wurtzite GaN in P63mc, no. 186, copper-on-gallium substitution, charge -1, spin 1/2, about Cs symmetry, nucleus: Ga with 4 N at 1.90 to 1.96 Å, 3.17 Å from the atom with the most spin, mean of 2 alike by DD-PBE0 on HSE06 geometries (remark: the isotropic part lacks core polarization) => ⁶⁹Ga isotropic hyperfine coupling -6.54 MHz, Ga-69 dipolar hyperfine constant A_dip (A∥ = A_iso + 2A_dip) 0.52 MHz